Computed values

Calculations on solid Sr(C5Me5)2(thf)2 (molecular crystal, SG C2/c, 4 f.u./primitive cell) with r2SCAN-D4//rev-vdW-DF2 (remark: the same calculation in rev-vdW-DF2 missed its lab check on differences between like compounds) yield a sublimation enthalpy at 298 K of 156.8 kJ/mol.